- amorphous InGaZnO4 of low density (5.53 g/cm³), O atom (bonded to 1 In, 1 Ga and 2 Zn at 1.84 to 2.23 Å), defect-free, quenched sample 2: r2SCAN with semicore states (remark: such values missed their lab check; a learned potential made the glass) electric quadrupole coupling constant C_Q of the O-17 nucleus 1.94 MHz
- toluene adsorbed on α-cristobalite SiO2(101) with 4.9 single silanols per nm², undissociated, 0.61 molecules/nm²: r2SCAN+rVV10 Bader charge on the adsorbate (net, positive for electron loss) 0.05 e, adsorption-induced vacuum level shift -0.20 eV